Computed values

According to DFT (PBEsol), ZnSiO3 [Ibam] has a unit-cell edge length a of 9.354 Å, a b of 10.91 Å and a unit-cell edge length c of 5.488 Å.